DFT results

With r2SCAN+rVV10, we obtain for Sr4AlBi4 [#137] an imaginary dielectric function ε2 (interband only) at 0.5 eV of 20, an imaginary dielectric function ε2 (interband only) at 0.75 eV of 8.5, an imaginary dielectric function ε2 (interband only) at 1 eV of 6.1, an imaginary dielectric function ε2 (interband only) at 1.25 eV of 2.3, an imaginary dielectric function ε2 (interband only) at 1.5 eV of 3.1 and an imaginary dielectric function ε2 (interband only) at 2 eV of 5.2.